DFT results

At the scalar-relativistic r²SCAN level, a single gas-phase pair of neutral Ca and Hf atoms (lowest electronic state found, spin-unrestricted) shows a twice the total spin projection (2S_z) at 0.7 Å of 2, a twice the total spin projection (2S_z) at 0.8 Å of 2, a twice the total spin projection (2S_z) at 0.9 Å of 2, a twice the total spin projection (2S_z) at 1 Å of 0.00, a twice the total spin projection (2S_z) at 1.1 Å of 2 and a twice the total spin projection (2S_z) at 1.2 Å of 4.

At the scalar-relativistic r²SCAN level, a single gas-phase pair of neutral N and S atoms (lowest electronic state found, spin-unrestricted) shows a twice the total spin projection (2S_z) at 0.8 Å of 1, a twice the total spin projection (2S_z) at 0.9 Å of 1, a twice the total spin projection (2S_z) at 1 Å of 1, a twice the total spin projection (2S_z) at 1.1 Å of 1, a twice the total spin projection (2S_z) at 1.2 Å of 1 and a twice the total spin projection (2S_z) at 1.3 Å of 1.

According to scalar-relativistic Hartree-Fock, a single gas-phase pair of neutral W and Ir atoms (lowest electronic state found, spin-unrestricted) (remark: unlike r2SCAN's) has a twice the total spin projection (2S_z) at 1 Å of 5 and a twice the total spin projection (2S_z) at 1.1 Å of 5.

According to scalar-relativistic r²SCAN, a single gas-phase pair of neutral Li and Mo atoms (lowest electronic state found, spin-unrestricted) has a twice the total spin projection (2S_z) at 0.35 Å of 3, a twice the total spin projection (2S_z) at 0.4 Å of 3, a twice the total spin projection (2S_z) at 0.45 Å of 3, a twice the total spin projection (2S_z) at 0.5 Å of 3, a twice the total spin projection (2S_z) at 0.6 Å of 1 and a twice the total spin projection (2S_z) at 0.7 Å of 1.